Computed values

Within PBEsol+DMFT, a (11-20)-oriented surface of rhombohedral TiCo<sub>2</sub>Al<sub>2</sub> (R3m) (4.1 Å thick) is found to have an instantaneous d-shell moment (maximum over sites) of 1.666 μ_B.